Calculated properties

crystal	symmetry	case	functional	remark	result	experimental value
rhombohedral FeNiAl2	R-3m	-	r²SCAN	-	density 5.93 g/cm³; cohesive energy 4.55 eV/atom; states at Fermi level 0.417 per eV per atom	-
orthorhombic CdSnS2	Pnma	neutral cadmium monovacancy, in the cadmium-rich limit	r²SCAN	-	formation energy 2.98 eV	-
Cs2NdCl5	Pnma	-	r2SCAN+rVV10	-	volume 34.3 Å³/atom	-
orthorhombic Rh3In6Te	Fmm2	(101) slab	r²SCAN	-	surface energy 0.94 J/m2	-
orthorhombic ScNb3C4	Cmmm	(201) slab	the study of adsorption in HSE06 (starting from r2SCAN's structures)	-	adsorption energy of H by HSE06 -0.39 eV	-
tetragonal ordered Ba0.5Sr0.5Be2N2	P4/nbm	-	G0W0@r2SCAN	-	calculated band gap by G0W0 3.11 eV	-
Y3O3TeI	P4/nmm	-	HSE	-	calculated band gap 1.67 eV	-
tetragonal SiTe4O4F20	I-4	-	r2SCAN+rVV10	-	formation energy -2.18 eV/atom	-
triclinic Na7Mg8Au7HfSn3Sb2O28	P1	-	HSE	-	calculated band gap 1.87 eV	-
MoSeCl	F-43m	-	r²SCAN	-	formation energy -0.90 eV/atom	-
orthorhombic Zr2Cu2Ga3	Cmcm	-	r²SCAN	-	density 7.54 g/cm³; energy above competing phases 9 meV/atom; cohesive energy 4.46 eV/atom; states at Fermi level 0.25 per eV per atom	-
tetragonal TiMo2B2	P4/mbm	(100) slab	r²SCAN	-	work function 4.21 eV	-
Hf9Si8N16	C2/m	-	r²SCAN	-	bulk modulus 171 GPa	-
rhombohedral Pt2Sb3	R-3	-	r²SCAN	-	net magnetic moment 0.00 μB/atom	-
Zn4Mn3Fe4O16	Cm	-	r2SCAN+U	-	shear modulus 66 GPa; Young's modulus 176 GPa	-
Na9Ag3BiNb3O16	R3m	(02-21) surface	r²SCAN	may be polar	surface energy 0.42 J/m2	-
orthorhombic NdTa2O6F	Imma	-	r2SCAN+rVV10	-	bulk modulus 152 GPa	-
tetragonal ZrTaS	P4/nmm	-	r²SCAN	-	bulk modulus 115 GPa	-
monoclinic Mg4W3O12(O2)	C2/c	-	r2SCAN+U	-	bulk modulus 126 GPa	-
triclinic PbFe7(SO4)8(OH)7·H2O	P1	-	r2SCAN+U+rVV10	-	bulk modulus 63 GPa	-
monoclinic ordered Hf0.4Zr0.2Ti0.4OsIrAl	C2	-	HSE	-	bulk modulus in HSE06 255 GPa; shear modulus in HSE06 154 GPa; Young's modulus in HSE06 384 GPa	-
triclinic CuInAs2O4BrF	P-1	-	HSE	-	calculated least direct gap 3.14 eV; calculated band gap with spin-orbit coupling 3.10 eV	-
CeCmO4	P4/nmm	-	r²SCAN	the magnetic order is undecided	largest atomic moment 5.89 μB; magnetisation 0.88 T; size of the spin polarisation at Fermi level 100 %; lead of parallel spins over the best other order 0.0 meV per magnetic atom	-
Ca2FeNbO6	P21/c	-	r2SCAN+U	-	volume 11.7 Å³/atom	-
orthorhombic BaY2S4	Pnma	-	r2SCAN+rVV10	-	density 4.13 g/cm³; energy above competing phases -78 meV/atom; cohesive energy 5.83 eV/atom	density 4.03 g/cm³ (CaFe2O4 type, X-ray density)
orthorhombic ScPt4In	Amm2	hydrogen interstitial	r²SCAN	-	binding energy of one added H atom -0.34 eV; volume that one added H atom takes up 3.7 Å³; change of the cell's net moment with one H atom added 0.00 μB	-
monoclinic La2N2S	C2/c	neutral lanthanum monovacancy, in the lanthanum-rich limit	r²SCAN	-	formation energy 5.11 eV	-
Th2SiTe2	P-3m1	-	r2SCAN+D4	-	net magnetic moment 0.00 μB/atom	-
monoclinic Pt3Ga2Si4	C2/m	(100) slab	r²SCAN	-	work function 4.91 eV	-
orthorhombic Hf3GaC	Cmcm	-	r²SCAN	-	formation energy -0.77 eV/atom	-
trigonal Co31Pt9Cu6Ge2	P3m1	-	r²SCAN	-	density 11.88 g/cm³; energy above competing phases 51 meV/atom; cohesive energy 4.83 eV/atom; states at Fermi level 0.53 per eV per atom	-
monoclinic ThSiS4	P21/c	-	GGA-PBEsol	-	density 4.89 g/cm³; energy above competing phases 69 meV/atom	-